Compound; System; Method; Remark; Result
hydrogenated amorphous carbon (a-C:H) with 36% H (modelled as C96H54); one HF molecule, at one cell's bottleneck, in a ring of 24 C atoms, centred 1.69 Å from the nearest atom of the undisturbed glass, closest contact H to C 1.76 Å; PBE0-D3(BJ) on r2SCAN+rVV10 geometries; "not checked against measurements; the glass is a bond-switching model"; "activation energy of permeability (peak of the lowest-barrier path across the glass, gas-phase reference) 0.22 eV; energy barrier for diffusion along the easiest path through the glass (highest point minus lowest-energy site) 0.72 eV"
amorphous Si-O-C network in which 9% of the atoms are C and none are H (model stoichiometry Si₄₂C₁₀O₆₄); one CO2 molecule; r2SCAN on r2SCAN+rVV10 geometries; "not checked against measurements; the glass is a bond-switching model; for the intact gas, which may also react with the glass; in some cells one of the path's saddles is unconfirmed, so the barrier may be too low"; "median permeation activation energy E_P (5 cells, maximum along the most favorable pathway through the glass, measured from the free gas) 0.67 eV; median diffusion activation energy E_D (5 cells, maximum along the most favourable pathway through the glass, measured from the most stable site) 0.90 eV"
SiO₂ (amorphous); one Xe atom, at one cell's bottleneck, in a ring of 9 Si and 9 O atoms, centred 2.21 Å from the nearest atom of the undisturbed glass, closest contact Xe to O 2.81 Å; r2SCAN+rVV10; "not checked against measurements; a learned potential made the glass"; "activation energy of permeability (peak of the lowest-barrier path across the glass, gas-phase reference) 2.40 eV; energy barrier for diffusion along the easiest path through the glass (highest point minus lowest-energy site) 2.85 eV; ΔZPE (permeation barrier) 0.02 eV"
amorphous SiO₂ network averaging 1/6 OH group per Si atom (model stoichiometry Si₃₆O₇₅H₆); one H2 molecule, at one cell's bottleneck, in a ring of 11 Si and 11 O atoms, centred 2.32 Å from the nearest atom of the undisturbed glass, closest contact H to O 2.25 Å; r2SCAN on r2SCAN+rVV10 geometries; "not checked against measurements; the glass is a bond-switching model"; "activation energy of permeability (peak of the lowest-barrier path across the glass, gas-phase reference) 0.32 eV; energy barrier for diffusion along the easiest path through the glass (highest point minus lowest-energy site) 0.36 eV"